Simulation summary

A surface Hf atom (bonded to 3 O and 4 F, and to F of the adsorbate; 2.2 Å below the adsorbate-free surface's top heavy atom) beside intact adsorbed WF6 on fluorinated (1̄11) face of monoclinic-phase HfO₂ carrying 18.3 fluorine atoms per square nanometer (coverage = 0.76/nm2) was studied in r²SCAN+rVV10 (remark: the surface is metastable, as it has a lower form; a bond of the surface opens), where its length of the shortest hafnium–oxygen bond equals 1.96 Å, its largest bond length d(Hf–O) equals 2.25 Å, its length of the shortest hafnium–fluorine bond equals 2.04 Å, its largest bond length d(Hf–F) equals 2.37 Å and its Hf–F bond length to the adsorbate equals 2.40 Å.